Calculated properties

When the bcc Fe (1 1 1) surface in Im-3m (4.8 Å thick film) is calculated with PBEsol, the magnetic moment is 2.7 μB per atom. When the CoP (1 0 0) surface in Pnma (12.5 Å thick film) is calculated with r2SCAN, the workfunction is 5.2 eV. When S_{N} (next to 3 Hf and 3 Nb) in HfN4Nb2Ta in P3m1 (1 out of 16) is calculated with r2SCAN, the mean density of states in a window of roughly ±0.4 eV centred on E_F is 0.248 states/eV per atom. When GeSn in P3m1 is calculated with r2SCAN, the length of lattice vector a is 4.333 angstrom and the cell length c is 10.71 angstrom. When Al4As2PSb in Pm is calculated with PBEsol, the harmonic mean of the directional hole effective masses is 0.355 m₀, the isotropic shear modulus μ (Hill approximation) is 37.50 GPa, the Hill Young's modulus E_H is 95.38 GPa, the highest Γ-point phonon frequency of the simulation cell is 399.5 1/cm and the ΔH_mix relative to Al2PAs (Pmn21) and Al2SbAs (Pmn21) is 18.86 meV/atom. We ran PBE on the CGe2Si3 (1 0 0) surface in I-4m2 (3.6 Å thick film) and found that its E_vac − E_CBM is 4.3 eV. We ran LDA on a thin film exposing the (110) face of InSb (thickness: approx. 14 Å) and found that its length of lattice vector a is 4.561 angstrom, its unit-cell edge length b is 6.450 angstrom, its avg. NN distance r_NN is 2.783 angstrom and its z_max − z_min of the atomic positions is 11.99 angstrom. We ran r²SCAN+rVV10 on Ga_{Sn} in GeSe4Sn in P-3m1 (1 out of 4) (remark: doubtful: it includes the strain energy of another functional's geometry) and found that its substitutional energy is 0.6 eV.